{"compound": "AmCrO3", "space_group": "Pnma", "method": "r2SCAN+U", "d_NN(Cr–O) [Å]": 1.97, "d_NN(Am–O) [Å]": 2.35}